crystal, symmetry, case, theory, average volume per atom [A^3/atom]
HfSi₂O₆, C222, -, DFT-r2SCAN, 16.8
Cs2RbRhO6, Fm-3m, +1% biaxial strain in the (001) plane, SevenNet-0 (machine-learned potential), 21.7
Co3AgAu3, I4mm, -, PET-OMat-S (machine-learned potential), 15.0
Ag₃NO₃Se, R3c, +1.5% axial strain in the [1-100] direction, DFT-r2SCAN, 14.9